compound, symmetry, method, result
CdGe2O5, No. 63, "the study of doping limits (r2SCAN, against HSE06's band edges)", p-type Fermi-level pinning energy above the valence-band maximum 1.58 eV
SrP2, No. 14, "the study of doping limits (r2SCAN, against HSE06's band edges)", p-type Fermi-level pinning energy above the valence-band maximum -0.47 eV
In2SnSe4, No. 9, "the study of doping limits (r2SCAN+rVV10, against HSE06's band edges)", p-type Fermi-level pinning energy above the valence-band maximum 0.45 eV
ordered In1.5Al0.5O3, No. 148, "the study of doping limits (r2SCAN, against HSE06's band edges)", p-type Fermi-level pinning energy above the valence-band maximum 0.95 eV; n-type doping limit below the CBM -1.39 eV
wurtz-stannite Ag2CdSiS4, -, "the study of doping limits (r2SCAN, against HSE06's band edges)", p-type Fermi-level pinning energy above the valence-band maximum 0.15 eV; n-type doping limit below the CBM 0.87 eV
Ag2CdSiTe4, No. 82, "the study of doping limits (r2SCAN, against HSE06's band edges)", p-type Fermi-level pinning energy above the valence-band maximum 0.16 eV; n-type doping limit below the CBM 0.728 eV
CdSiP2, I-42d, "the study of doping limits (r2SCAN, against HSE06's band edges)", p-type Fermi-level pinning energy above the valence-band maximum -0.07 eV; n-type doping limit below the CBM -0.09 eV
MgAl2Se4, I-4, "the study of doping limits (r2SCAN+rVV10, against HSE06's band edges)", p-type Fermi-level pinning energy above the valence-band maximum 1.08 eV; n-type doping limit below the CBM 0.59 eV
monocalcium aluminate-II, -, "the study of doping limits (r2SCAN, against HSE06's band edges)", p-type Fermi-level pinning energy above the valence-band maximum 1.58 eV
ZnAl2S4 (zinc thioaluminate), No. 82, "the study of doping limits (r2SCAN, against HSE06's band edges)", p-type Fermi-level pinning energy above the valence-band maximum 1.33 eV; n-type doping limit below the CBM 0.59 eV
Ir4Ge5, No. 116, "the study of doping limits (r2SCAN, against HSE06's band edges)", p-type Fermi-level pinning energy above the valence-band maximum -0.39 eV
CuHg2BS4, No. 31, "the study of doping limits (r2SCAN, against HSE06's band edges)", p-type Fermi-level pinning energy above the valence-band maximum 0.34 eV; n-type doping limit below the CBM 0.629 eV
RaZrO3, No. 221, "the study of doping limits (r2SCAN, against HSE06's band edges)", p-type Fermi-level pinning energy above the valence-band maximum 0.92 eV
Cu2ZnSiTe4, No. 82, "the study of doping limits (r2SCAN, against HSE06's band edges)", "p-type Fermi-level pinning energy above the valence-band maximum -0.08 eV; n-type doping limit below the CBM 0.83 eV; max(n-type doping limit below CBM, p-type doping limit above VBM) 0.83 eV"
BaMgTe2, No. 62, "the study of doping limits (r2SCAN, against HSE06's band edges)", p-type Fermi-level pinning energy above the valence-band maximum -0.08 eV
InSiTe3, No. 148, "the study of doping limits (r2SCAN+rVV10, against HSE06's band edges)", p-type Fermi-level pinning energy above the valence-band maximum 0.13 eV; n-type doping limit below the CBM -0.25 eV; lower of the n-type and p-type doping limits -0.25 eV
ordered ZnSe0.75S0.25, No. 215, "the study of doping limits (r2SCAN, against HSE06's band edges)", p-type Fermi-level pinning energy above the valence-band maximum -0.43 eV; n-type doping limit below the CBM -0.096 eV
CuGa2SbTe2, I-4m2, "the study of doping limits (r2SCAN, against HSE06's band edges)", p-type Fermi-level pinning energy above the valence-band maximum -0.12 eV; n-type doping limit below the CBM -0.10 eV
Cu2CdSnTe2Se2, No. 5, "the study of doping limits (r2SCAN+rVV10, against HSE06's band edges)", p-type Fermi-level pinning energy above the valence-band maximum 0.01 eV; n-type doping limit below the CBM 0.20 eV
LuCuO2, No. 166, "the study of doping limits (r2SCAN, against HSE06's band edges)", p-type Fermi-level pinning energy above the valence-band maximum -0.19 eV
ordered In0.75Ga0.25P, No. 121, "the study of doping limits (r2SCAN+rVV10, against HSE06's band edges)", p-type Fermi-level pinning energy above the valence-band maximum -0.41 eV; n-type doping limit below the CBM -0.553 eV
chalcopyrite zinc tin arsenide, No. 122, "the study of doping limits (r2SCAN+rVV10, against HSE06's band edges)", p-type Fermi-level pinning energy above the valence-band maximum -0.28 eV; n-type doping limit below the CBM -0.28 eV
CaTiGeO5, No. 15, "the study of doping limits (r2SCAN, against HSE06's band edges)", p-type Fermi-level pinning energy above the valence-band maximum 1.83 eV
titanite-type CaAlTaO5, -, "the study of doping limits (r2SCAN, against HSE06's band edges)", p-type Fermi-level pinning energy above the valence-band maximum 1.76 eV
ordered Mg0.5Cd0.5Se, No. 33, "the study of doping limits (r2SCAN, against HSE06's band edges)", "p-type Fermi-level pinning energy above the valence-band maximum 0.07 eV; n-type doping limit below the CBM -0.49 eV; max(n-type doping limit below CBM, p-type doping limit above VBM) 0.07 eV"
AgCdGaTe3, No. 21, "the study of doping limits (r2SCAN+rVV10, against HSE06's band edges)", p-type Fermi-level pinning energy above the valence-band maximum 0.15 eV; n-type doping limit below the CBM 0.24 eV
CuGaTeS, No. 9, "the study of doping limits (r2SCAN+rVV10, against HSE06's band edges)", p-type Fermi-level pinning energy above the valence-band maximum -0.25 eV; n-type doping limit below the CBM 0.74 eV
Ag2MgSnS4, No. 121, "the study of doping limits (r2SCAN+rVV10, against HSE06's band edges)", p-type Fermi-level pinning energy above the valence-band maximum 0.29 eV; n-type doping limit below the CBM 0.52 eV
Zn3Mo2O9, No. 11, "the study of doping limits (r2SCAN, against HSE06's band edges)", p-type Fermi-level pinning energy above the valence-band maximum 1.13 eV
cubic strontium germanate, -, "the study of doping limits (r2SCAN, against HSE06's band edges)", p-type Fermi-level pinning energy above the valence-band maximum 0.93 eV
CuMg2GaSe4, No. 121, "the study of doping limits (r2SCAN, against HSE06's band edges)", p-type Fermi-level pinning energy above the valence-band maximum 0.61 eV; n-type doping limit below the CBM 0.57 eV; lower of the n-type and p-type doping limits 0.57 eV
AgZnGaTe3, No. 122, "the study of doping limits (r2SCAN, against HSE06's band edges)", "p-type Fermi-level pinning energy above the valence-band maximum 0.10 eV; n-type doping limit below the CBM 0.52 eV; max(n-type doping limit below CBM, p-type doping limit above VBM) 0.52 eV"